Computed values

| Compound | Method | Remark | Nickel interstitial or interstitialcy migration barrier in the [22-1] direction [eV] |
|---|---|---|---|
| Ni diffusion along the Σ9 (114)[1-10] symmetric tilt grain boundary in bcc W | DFT (r2SCAN) | this method missed its lab check; may depend on the cell's width | 4.43 |